RPBE-D3//r²SCAN+rVV10 predicts that HfCl4 adsorbed on aminated monoclinic HfO2(001), with 3.8 bridging NH2 and 3.8 bridging OH per nm² (coverage 0.95 per nm², intact) (remark: not checked against measurements; the surface is metastable, as it has a lower form) has an adsorption energy, negative when adsorption is favourable of -1.81 eV.